{"compound": "ZnAl2Se4", "space_group": "P-42m", "method": "r2SCAN+rVV10", "theoretical widest gap near the Fermi level [eV]": 2.705, "theoretical gap between filled and empty levels [eV]": 2.705, "expt.": "ZnAl2Se4 (phase not stated): band gap = 3.68 eV (single crystal, 10 K, direct, A exciton series limit, E||c, excitonic reflection spectra)"}
{"compound": "Zn5Mg2O7", "space_group": "Imm2", "system": "copper substitutional on zinc (site 1 of 3), 1 in every 10 substituted", "method": "r2SCAN+D3(BJ)", "theoretical widest gap near the Fermi level [eV]": 0.587, "theoretical gap between filled and empty levels [eV]": 0.587}
{"compound": "AuCs4HCl2", "space_group": "P2/m", "system": "sulfur substitutional on chlorine (site 1 of 2), 1 in every 8 substituted", "method": "r2SCAN+rVV10", "theoretical widest gap near the Fermi level [eV]": 2.390, "theoretical gap between filled and empty levels [eV]": 0.170}
{"compound": "CuMgKS2", "space_group": "P-1", "system": "bismuth substitutional on sulfur, 1 in every 12 substituted", "method": "HSE06 hybrid DFT", "theoretical widest gap near the Fermi level [eV]": 1.544, "theoretical gap between filled and empty levels [eV]": 1.032, "net spin moment of the cell [μB]": 1, "largest spin moment on one atom [μB]": 0.199}